DFT results

hexagonal Zr₂S in P6₃/mmc, Mo(Zr) center, 1-in-16 replacement; PBEsol; substitution energy 1.95 eV
tetragonal Na₂NbF₆ in P4₂/mnm, vanadium substituting for niobium, 1-in-4 replacement; r²SCAN; substitution energy -2.24 eV
triclinic Li₄MoO₅ in P-1, H(O) center (site 2 of 5), 1-in-20 replacement; r2SCAN+D3(BJ)-ATM; substitution energy 4.04 eV
ScZrSnC in P-6m2, P substituting for C, 1 in 8; HSE06; substitution energy -0.58 eV
trigonal Nb₂C (diniobium carbide) in P-3m1, Sb(Nb) center, 1-in-18 replacement; PBEsol; substitution energy 2.69 eV
indium monotelluride-II, Sc(In) center, 1-in-16 replacement; HSE06 (remark: doubtful: it includes the strain energy of another functional's geometry); substitution energy -2.20 eV
monoclinic ZrO2 in P21/c, Ni substituting for Zr, 1 in 8; r²SCAN; substitution energy 10.47 eV
orthorhombic Nb₄Cu₃ in Cmmm, Hf(Nb) center (15-fold site), 1-in-16 replacement; r²SCAN; substitution energy -0.37 eV
monoclinic Ca₂CrTaO₆ in C2/m, Ti(Cr) center, 1-in-4 replacement; vdW-DF-C09 (remark: not the ground state; doubtful: it includes the strain energy of another functional's geometry); substitution energy -2.64 eV
monoclinic W₅Si₃ (pentatungsten trisilicide) in C2/c, Ag(W) center (15-fold site), 1-in-20 replacement; HSE06; substitution energy 1.91 eV
SnPtS3Te in Cm, P substituting for Te (site 1 of 2), 1 in 4; LDA (remark: doubtful: it includes the strain energy of another functional's geometry); substitution energy 0.52 eV
monoclinic TiS₃ (titanium trisulfide) in P2₁/m, Lu(Ti) center, 1-in-8 replacement; PBEsol (remark: doubtful: it includes the strain energy of another functional's geometry); substitution energy -0.15 eV